[r2SCAN, of the electrons alone, at long wavelengths] alpha-Cs2MoO4 [No. 62]: index of refraction = 1.650, optical birefringence = 0.013
[r2SCAN] AuSb6 [No. 148]: average 700–1350 nm optical absorption per particle volume for a small spherical nanoparticle in water = 0.9 μm² per μm³, average 400–700 nm optical absorption per particle volume for a small spherical nanoparticle in water = 4.5 μm² per μm³
[r2SCAN+rVV10] HgIn4P4S [R3m]: low-frequency dielectric constant = 14.5
[r2SCAN+rVV10] Rb2RhCl4F [No. 123]: calculated Kane energy at the minimum direct band gap = 0.00 eV
[r2SCAN] Sn3SeS2 [Pnma]: magnetic moment = 0.00 Bohr magnetons per atom
[the Bethe-Salpeter equation (on r2SCAN's bands, from G0W0's gap)] Na2(BF4)(BH4) [No. 111], gap: G0W0: calculated optical gap (first bright exciton, based on the G₀W₀ band gap) = 8.77 eV
[r2SCAN+rVV10] TlAs4O6(N3) [P6/mmm]: density = 4.73 g/cc, formation energy with respect to competing phases = 114 meV atom⁻¹, crystal binding energy relative to isolated atoms = 4.14 eV/atom
[PBE] VRh [No. 65]: density = 9.36 g/cc, formation energy with respect to competing phases = -30 meV atom⁻¹, crystal binding energy relative to isolated atoms = 5.95 eV/atom, density of states at the Fermi level = 0.79 per eV per atom